Computed values

## SrLa2SnO in P4/mmm
r2SCAN+rVV10 results
colour CIELAB (L*): 71
colour CIELAB (a*): -3
colour CIELAB (b*): -5
colour CIELAB (C*): 5

## NiBiAs in P2_1/c
r2SCAN meta-GGA results
colour CIELAB (L*): 82
colour CIELAB (a*): 0.00
colour CIELAB (b*): -1
colour CIELAB (C*): 1

## Ca7As3N2 in Cmmm
r2SCAN+rVV10 results
colour CIELAB (L*): 54
colour CIELAB (a*): -1
colour CIELAB (b*): -11
colour CIELAB (C*): 11

## La5YSe6 in C2/m
r2SCAN+rVV10 results
colour CIELAB (L*): 61
colour CIELAB (a*): 1
colour CIELAB (b*): 23
colour CIELAB (C*): 23

## Yb2MgSi2 in P4/mbm
r2SCAN meta-GGA results
colour CIELAB (L*): 70
colour CIELAB (a*): -2
colour CIELAB (b*): -3
colour CIELAB (C*): 3

## YMgGaGe2 in P3m1
r2SCAN meta-GGA results
colour CIELAB (L*): 74
colour CIELAB (a*): 3
colour CIELAB (b*): -6
colour CIELAB (C*): 7

## Ag8Ga2Sn in Imm2
r2SCAN meta-GGA results
colour CIELAB (L*): 81
colour CIELAB (a*): 7
colour CIELAB (b*): -7
colour CIELAB (C*): 10

## Mg2Pd3Zn2 in Cmmm
r2SCAN meta-GGA results
colour CIELAB (L*): 85
colour CIELAB (a*): 1
colour CIELAB (b*): 11
colour CIELAB (C*): 11

## ordered LaTe0.8S0.2 in I4/mmm
r2SCAN+rVV10 results
colour CIELAB (L*): 51
colour CIELAB (a*): 5
colour CIELAB (b*): 10
colour CIELAB (C*): 11

## Ca2PdCu3Sb4 in P-4m2
r2SCAN meta-GGA results
colour CIELAB (L*): 70
colour CIELAB (a*): -3
colour CIELAB (b*): -7
colour CIELAB (C*): 7

## Ba2AlBiAs in P2_1/m
r2SCAN+rVV10 results
colour CIELAB (L*): 62
colour CIELAB (a*): 0.00
colour CIELAB (b*): -7
colour CIELAB (C*): 7

## Ba3Au3In8 in Immm
r2SCAN meta-GGA results
colour CIELAB (L*): 83
colour CIELAB (a*): -2
colour CIELAB (b*): 0.00
colour CIELAB (C*): 2